Task: estimate the r²SCAN result for Pd2P4S11O (P2).
Answer: mean nearest-neighbor distance dNN(O) 1.650 Å and mean nearest-neighbor distance dNN(S) 2.035 Å